First-principles data

| Crystal | System | Functional | Remark | Ns↑ − Ns↓ in the atom's PAW sphere [electrons] | p-orbital spin population in the atom's PAW sphere [electrons] | d-orbital spin population in the atom's PAW sphere [electrons] |
|---|---|---|---|---|---|---|
| amorphous InGaZnO4 | In atom (neighbours O at 2.03, 2.07, 2.09, 2.25 and 2.34 Å; nearest metal Ga at 3.22 Å; 5.47 Å from the defect) at an O vacancy holding one H (charge 0; as H on metal; the missing O was bonded to 1 Ga and 2 Zn; nearest metals Ga at 1.7 Å, Zn at 2.1 Å, In at 2.6 Å, Zn at 3.0 Å and Zn at 3.4 Å) | r²SCAN | a learned potential made the glass; this form is never the stable one in HSE06 | 0.005 | 0.002 | 0.000 |